The reaction B-O-H* + Ti(OMe)4 → B-O-Ti(OMe)3* + MeOH (next cycle's ligand exchange; following O-H* + BCl3 → O-BCl2* + HCl and then O-BCl2* + H2O → O-BCl(OH)* + HCl and then O-BCl(OH)* + H2O → O-B(OH)2* + HCl; the grafted B is bonded to one O of the surface) on α-cristobalite SiO2(101) with 4.9 single silanols per nm² (1.63 nm² cell) was studied in r2SCAN+rVV10, where its TS bond length of the new H-O bond equals 1.22 angstrom, its TS bond length of the new Ti-O bond equals 2.23 angstrom, its TS bond length of the scissile O-H bond equals 1.19 angstrom, its TS bond length of the scissile Ti-O bond equals 2.02 angstrom and its lower limit on νi of the TS imaginary mode equals 668 cm⁻¹.